DFT results

We ran DFT (PBE) on monoclinic MnZnS2 in Cm and found that its net spin moment is 0.00 μ_B/atom. When hexagonal ordered W0.75Mo0.25S2 in P-6m2 (+1.5% shear strain between [1-100] and [0001]) is calculated with DFT (PBEsol), the harmonic average of the effective mass of holes over crystal directions is 0.639 m₀.